Calculated properties

Q: What does PET-OMAD-S (machine-learned potential) give for an atomically thin sheet of TiMoSe2Te2?
A: The formation enthalpy is -0.6 eV atom⁻¹.

Q: What does r²SCAN+rVV10 give for PbTiCSn (Pmm2) (remark: doubtful: it includes the strain energy of another functional's geometry)?
A: The formation enthalpy is 0.3 eV atom⁻¹.

Q: What does DFT-PBEsol give for BiGaTe2H2 (Pmm2)?
A: The formation enthalpy is 0.2 eV atom⁻¹.

Task: estimate the DFT-PBEsol result for calcium magnesium disilicate diopside.
Answer: formation enthalpy -3.0 eV atom⁻¹
Measurements on it find a formation enthalpy of -3206.2 kJ/mol (diopside, 298 K).

Q: What does DFT-PBE give for MoCrC2S2 (P2/m)?
A: The formation enthalpy is 0.5 eV atom⁻¹.

Task: estimate the DFT-PBEsol result for AuHg (P63/mmc).
Answer: formation enthalpy 0.0 eV atom⁻¹

Q: What does DFT-PBEsol give for Co6CuAl (P4/mmm)?
A: The formation enthalpy is 0.0 eV atom⁻¹.

Task: estimate the rSCAN result for WZr3Si2Ge2 (Pm) (remark: doubtful: it includes the strain energy of another functional's geometry).
Answer: formation enthalpy -0.6 eV atom⁻¹

Task: estimate the r²SCAN+D3(BJ)-ATM result for Ta2W2S5Te3 (Cm) (remark: doubtful: it includes the strain energy of another functional's geometry).
Answer: formation enthalpy -0.7 eV atom⁻¹

Task: estimate the DFT-PBEsol result for PtNiGe (Amm2).
Answer: formation enthalpy -0.4 eV atom⁻¹

Q: What does MACE-MPA-0 (machine-learned potential) give for CdZn3O4 (I-42m)?
A: The formation enthalpy is -1.4 eV atom⁻¹.

Q: What does DFT (LDA) give for anatase-type tin(IV) oxide (I41/amd)?
A: The formation enthalpy is -1.8 eV atom⁻¹.
Experimentally, SnO2 (tetragonal, P42/mnm) has a formation enthalpy of -580.7 kJ/mol (298 K).

Q: What does DFT-PBE give for TaNb3N4 (C2/m) (remark: doubtful: it includes the strain energy of another functional's geometry)?
A: The formation enthalpy is -1.0 eV atom⁻¹.

Q: What does DFT-PBE give for Ag2CuSn (P3m1)?
A: The formation enthalpy is 0.1 eV atom⁻¹.

Task: estimate the AM05 result for RuCoSi4 (P4/mmm).
Answer: formation enthalpy -0.5 eV atom⁻¹

Task: estimate the DFT-PBEsol result for Zr2Co2In (P4/mbm).
Answer: formation enthalpy -0.4 eV atom⁻¹